Calculated properties

compound; method; remark; harmonic ΔG_ads at 200 °C, 10 Pa [eV]; harmonic ΔG_ads at 300 °C, 10 Pa [eV]; harmonic ΔG_ads at 400 °C, 10 Pa [eV]
CH3I on Si-terminated tetragonal MoSi2(112); rev-vdW-DF2; this method missed its lab check on binding energies; 0.56; 0.77; 0.98
H2O adsorbed on Si-terminated HfSi(210) (axes b < c < a); rev-vdW-DF2; this method missed its lab check on binding energies; 0.13; 0.35; 0.56
MoO2Br adsorbed on Mo/N-terminated β-Mo2N(001); optB88-vdW//rev-vdW-DF2; the same calculation in rev-vdW-DF2 missed its lab check on binding energies; -3.93; -3.62; -3.32
CH3CH2C(O)CHCHCCH adsorbed on Mo(110); rev-vdW-DF2; this method missed its lab check on binding energies; -4.64; -4.29; -3.96
AlH2F* on Al-terminated Al3Ta(110); optB88-vdW//rev-vdW-DF2; the same calculation in rev-vdW-DF2 missed its lab check on binding energies; -0.70; -0.44; -0.18
Al(CH2CHCH2)I2 on the mixed aluminum/cobalt-terminated CoAl (110) surface; rev-vdW-DF2; "this method missed its lab check on binding energies; an adsorbate has partly split; close to its periodic image, so may depend on the cell's size; some starts fell apart, so it may be short-lived"; -2.10; -1.78; -1.46
AlCl3* on Al-terminated RuAl(100); optB88-vdW//rev-vdW-DF2; the same calculation in rev-vdW-DF2 missed its lab check on binding energies; -1.27; -1.01; -0.75
HCl adsorbed on Si-terminated ZrSi2(021) (axes c < a < b); rev-vdW-DF2; "this method missed its lab check on binding energies; some starts fell apart, so it may be short-lived"; 0.80; 1.00; 1.21